First-principles data

1. ordered Hf0.5Zr0.5O2 (P-1, no. 2), Ce_Zr center, chemically ordered alloy: r2SCAN meta-GGA distance from the Ce atom to its nearest neighbour, O (charge -1) 2.22 Å, displacement of the Ce atom from the lattice site (charge -1) 0.08 Å